Computed values

B2GP-PLYP-D3(BJ)//ωB97X-D3(BJ) run on gas-phase dissociative ionization e⁻ + WO(NMe2)2 → WO(NMe2) + NMe2⁺ + 2 e⁻ (remark: not checked against measurements; a ground state's spin is unsure; the ion is taken intact, though it has a lower isomer) finished: thermochemical threshold at 0 K = 13.26 eV
B2GP-PLYP-D3(BJ)//ωB97X-D3(BJ) run on gas-phase dissociative ionization e⁻ + SnMe3(OSiMe3) → SnMe3⁺ + OSiMe3 + 2 e⁻ (remark: not checked against measurements) finished: thermochemical threshold at 0 K = 10.74 eV